With PBE+SOC, we obtain for a sheet of In3Al3Se4Te2 (remark: doubtful) an IP of 5.1 eV. Calculations on a sheet of WSeS (C2/m) (1L nanosheet) with PBE+D3(BJ) yield an IP of 5.3 eV. Calculations on the (11-20) surface plane of In<sub>2</sub>GaPAs<sub>2</sub> (P3m1) (8.4 Å thick film) with GGA-PBE yield an IP of 5.1 eV. Calculations on the (10-10) surface plane of 6H-ZnS (P6<sub>3</sub>mc) (7.6 Å thick film) with PBE+D4 yield an IP of 5.1 eV. In experiments on ZnS (phase not stated), the ionisation energy is 7.5 eV (photothreshold).